Simulation summary

Crystal & System & Theory & max Hirshfeld ρ$_{spin}$ (one lone O on the central S) & Unpaired spin population on the hydroxyl ligand from Hirshfeld analysis \\
\hline
gaseous SO2(OH) & name: hydroxodioxosulfur & ωB97X-D3(BJ) & 0.22 & 0.13 \\